{"formula": "Li2BaSe2", "sg": "No. 164", "xc": "r2SCAN", "V/N [Å³/atom]": 26}